First-principles data

crystal, symmetry, functional, Debye temperature ΘD from the average sound velocity [K]
H8Co3P2O12, P21/c, DFT (PBEsol), 532.6
Y-Ni-In compound YNiIn, No. 12, r2SCAN meta-GGA, 274.7
MgCdZn2O4, R3m, DFT (PBEsol), 350.7
Sc2YS, R-3m, DFT (PBEsol), 316.3
PtAuO2 (platinum gold oxide), No. 10, DFT (PBEsol), 211.6
KAg2TlSe2 (potassium silver thallium selenide), No. 164, r2SCAN meta-GGA, 179.1
SiSTe, No. 10, r2SCAN+rVV10, 206.8
V-Mn-Ga compound VMnGa, No. 107, DFT (PBEsol), 496.3
InGa4P3Sb2, No. 44, MACE-MPA-0 (machine-learned potential), 279.6
La-Al-In compound La3Al2In4, No. 12, r2SCAN meta-GGA, 257.1
Pd-Au-Al compound PdAuAl2, No. 12, PET-MAD-S 1.6 (machine-learned potential), 287.9
Ta-Pt compound TaPt5, No. 12, DFT (PBEsol), 304.4